Calculated properties

[DFT-LDA] TaTiCo4Al10 [C2/m]: density of states within about 0.4 eV of the Fermi level = 0.644 states/eV per atom
[HSE06 hybrid DFT] Fe2Pd6Ag [C2/m], (001) surface, 7.6 Å film: theoretical band gap = 0.00 eV
[HSE06+D3(BJ)] Sb2Te2Se3 [C2/m] (remark: doubtful): hole mass (harmonic mean over directions) = 0.517 m_e
[rMS-RPBEl] chalcopyrite CuBSe2, point defect I_Se, 1 out of 16: net spin moment of the cell = 1 μB, largest spin moment on one atom = 0.191 μB